First-principles data

Hg1 Mg1 S2 (space group Pmc21), (010) surface, 7.0 Å film by DFT-HSE06 -> theoretical band gap 2.71 eV
Hf1 Sc1 Zn2 (space group Fm-3m), (110) surface, 9.3 Å film by HISS -> theoretical band gap 0.00 eV
Ga1 In1 Ir2 (space group P4/mmm), (110) surface, 6.3 Å film by r²SCAN+SOC -> work function 4.74 eV
Al1 Au1 Ta2 (space group P4/mmm), (110) surface, 8.1 Å film by DFT-HSE06 -> work function 4.03 eV
Al1 Cu2 Ga1 O4 (space group Imm2) by DFT-PBEsol -> volume 10.4 Å³ per atom
Co1 Si1 Zr1 (space group Pnma), gallium substitutional on silicon (Ga_Si), 1 in 8 by DFT (LDA) -> density of states within about 0.4 eV of the Fermi level 0.724 states/eV per atom
Hf2Ta3Ge4 (space group P21/c), neutral Ge-on-Ta antisite (14-fold site), 36-atom cell, from the pure elements by PET-OMat-S (machine-learned potential) -> formation energy 3.96 eV
FePtPd2Ni4 (space group Pmmm), Ga substituting for Ni (next to 4 Ni, 4 Pd and 4 Pt), 1 in 16 by DFT-PBEsol -> lattice constant a 3.565 Å, lattice constant b 3.735 Å, lattice constant c 7.429 Å, mean distance from the doped site to its 12 nearest neighbours 2.658 Å, change in volume per atom 0.854 %